Calculated properties

Within r²SCAN molecular dynamics, the recoil ejection of GaH from the surface of GaN(0001), with H on three in four of the top Ga atoms (individual trajectory after a 9.915 eV surface-normal kick toward the vacuum on GaH as a whole, linked to the slab by 3 Ga–N bonds, its Ga located 1.55 Å below the uppermost atom, 1.05 nm² cell at 0 K) is found to have a change in potential energy ΔU at t = 10.3 fs of 1.28 eV, a change in potential energy ΔU at t = 22.3 fs of 3.78 eV, a change in potential energy ΔU at t = 35.8 fs of 6.38 eV, a change in potential energy ΔU at t = 58.3 fs of 8.22 eV and a change in potential energy ΔU at t = 97.3 fs of 8.34 eV.

Germanium at the boron position in hexagonal tantalum diboride (TaB₂) (space group P6/mmm, #191) was studied in r²SCAN, where its net Bader charge of germanium equals -0.69 e, its Ge magnetic moment equals 0 μB, its defect relaxation volume equals 12.4 Å^3 and its minimum Ge-B distance equals 1.97 Å.

C_Ga near the Al₂O₃/cation-terminated In₀.₅Ga₀.₅As(001) interface (2.9 Å deep in In₀.₅Ga₀.₅As, from interface 1 at its cation-terminated top (001) face bordering Al₂O₃) was studied in HISS (remark: one site in one model; shallow levels aren't counted; includes a wider rearrangement of the stack), where its stable charge state q for EF anywhere in the In₀.₅Ga₀.₅As band gap equals 1 e.

Within r²SCAN with HSE06 band edges, manganese at an interstitial site in cubic ordered ZnSe₀.₂₅S₀.₇₅ (space group P4̄3m, #215) (alloy with an ordered atomic arrangement) (remark: a lower state may be missing; less sure for a partly filled d or f shell; a charge may not be stable; the host's gap may be too narrow) is found to have an ε(+/0) − Ev of 2.84 eV, an Ec − ε(+/0) of 0.19 eV, an ε(0/-) − Ev of 2.97 eV and an Ec − ε(0/-) of 0.06 eV.

Within HSE, the beryllium–hydrogen complex (Be_Si–Hᵢ) in 4H-silicon carbide (space group P6₃mc, #186) (4H polytype, charge 0, spin 1/2, on the quasi-cubic site of Si, about C1 symmetry, nucleus: H with 1 C at 1.08 Å, part of the defect, 2.45 Å from the atom with the most spin) is found to have a ¹H isotropic hyperfine coupling constant of 0.80 MHz, an axial component b of the ¹H hyperfine tensor (with A∥ = a + 2b) of 2.15 MHz and a N↑ − N↓ in the atom's Voronoi cell of 0.005 electrons.

Rhenium at the tungsten position in trigonal tungsten semicarbide (W₂C) (space group P3̄1m, #162) was studied in r²SCAN (remark: not checked against measurements), where its solution energy of Re relative to bulk Re and bulk W equals 0.48 eV.

Within HSE, W on Hf's site in HfZrO4 (space group Pc) (polar orthorhombic phase, Hf and Zr in alternate (001) planes, charge -1, spin 3/2, about C1 symmetry, nucleus: Hf with 7 O at 2.04 to 2.24 Å, 3.42 Å from the atom with the most spin) is found to have a N↑ − N↓ in the atom's Voronoi cell of 0.006 electrons and an integrated d spin density inside the atomic PAW sphere of 0.005 electrons.

Within r²SCAN, an O atom (bonded to 3 Ga; 2.95 Å from the defect) at interstitial H (charge +1; as a hydroxyl; nearest metals Zn at 2.3 Å, Ga at 2.4 Å, Ga at 2.9 Å, Zn at 3.0 Å and Ga at 3.1 Å) in amorphous Ga-Zn oxide (Ga:Zn = 2:1) (remark: such values missed their lab check; a learned potential made the glass; includes a lasting rearrangement of the glass) is found to have a C_Q (e²qQ/h) of ¹⁷O of 6.18 MHz and an EFG asymmetry parameter η of 0.33.

The etch step (*N)SiF3 + HCl(g) + NH3(g) → *NH + NH3(g) + SiClF3(g) (HCl breaking the last Si-N back bond, with NH3 as the proton's relay; once the site has reacted with 2 HF) on (0001)-oriented β-Si₃N₄ covered by NH₂ and NH species at respective areal densities of 6.0 and 6.0 per nm² (1.50 nm² supercell) was studied in HSE06-D3(BJ)//r²SCAN+rVV10 with a CCSD(T) cluster correction (remark: not checked against measurements; a proton is already shared or passed in the adsorbed state), where its ΔE_ads of the co-adsorbed reactant pair (negative if favorable) equals -1.43 eV.

Ca- and Ta-codoped o-HfO₂ (Pca2₁), Ca at 6.25% and Ta at 12.5% of the cation sublattice (0 GPa, Hf₂₆Ta₄Ca₂O₆₄ quasirandom supercell, single configuration, single domain, 1-axis on the long axis, 3-axis on the polarization vector as defined from cubic fluorite) was studied in GGA-PBEsol (remark: not checked against measurements), where its elastic constant C11 equals 349 GPa, its elastic constant C22 equals 382 GPa, its elastic constant C33 equals 379 GPa, its elastic constant C23 equals 130 GPa, its elastic constant C13 equals 116 GPa and its elastic constant C12 equals 138 GPa.

A Zn atom (bonded to 4 O; 3.12 Å from the defect) at an O vacancy holding one H (charge -1; as H on metal; the missing O was bonded to 3 In and 1 Zn; nearest metals In at 2.0 Å, In at 2.1 Å, Zn at 2.4 Å, Zn at 3.2 Å and Zn at 3.2 Å) in amorphous In-Ga-Zn oxide (In:Ga:Zn = 2:1:3) was studied in LAK on r²SCAN geometries (remark: such values missed their lab check; a learned potential made the glass; it may ionize in a larger cell; metals trap two of the electrons, and in HSE06 such forms are almost never as stable as charge +1; includes a lasting rearrangement of the glass), where its ⁶⁷Zn quadrupolar coupling constant C_Q equals 13.4 MHz.

The silicon–zinc complex (Si_In–Zn_In) in cubic indium sesquioxide (charge 0, C1 symmetry, atom: the defect's Si, with 4 O as neighbours) was studied in r²SCAN (remark: the structure may be metastable in r2SCAN), where its highest local vibrational mode (LVM) frequency with only this atom allowed to move equals 615 cm⁻¹, its second-highest vibrational wavenumber from the single-atom partial Hessian (all other atoms frozen) equals 547 cm⁻¹ and its Einstein wavenumber along the softest principal axis (all other atoms fixed) equals 524 cm⁻¹.

Within GGA-PBEsol, the band of the C-C stretch of CH bonded to two C and Co (the lower in wavenumber of 2 such; one mode per cell) at the reacting site after the step CoCp(CO)2 → Co(C5H5)(CO)* + CO* on bare iridium (111) substrate (1.0 nm² supercell) (remark: not checked against measurements; the product may have lower forms) is found to have an integrated IR absorption intensity per cell, polarised along the surface normal of 0.2 km/mol.

Si-substituted Hf₀.₂₅Zr₀.₇₅O₂ (monoclinic, P21/c) with a Si cation fraction of 6.25% (unstressed, disorder represented by a single Zr₂₃Hf₇Si₂O₆₄ quasirandom cell) was studied in LDA, where its tr(ε^S)/3 (static, relative) equals 18.1, its minimum principal static dielectric constant (clamped, constant strain) equals 15.7, its intermediate principal static dielectric constant at constant strain equals 18.4 and its ε_max^S (static, largest principal value) equals 20.3.

zinc blende AlN with Li on 2.08% of the cation sites and Ti on 4.17% of the cation sites (stress-free, one quasi-random Al45Ti2LiN48 cell) was studied in r²SCAN+rVV10 (remark: not checked against measurements), where its unit-cell edge length a equals 4.379 Å.

gaseous IF3 (name: iodine trifluoride) was studied in binary-encounter-Bethe (BEB) theory on G0W0 levels//ωB97X-D3(BJ) (remark: not checked against measurements), where its total cross section for ionization by electron impact at 12 eV equals 0.0558 Å², its total cross section for ionization by electron impact at 15 eV equals 0.361 Å², its total cross section for ionization by electron impact at 20 eV equals 1.64 Å², its total cross section for ionization by electron impact at 30 eV equals 4.03 Å², its total cross section for ionization by electron impact at 50 eV equals 6.48 Å² and its total cross section for ionization by electron impact at 70 eV equals 7.42 Å².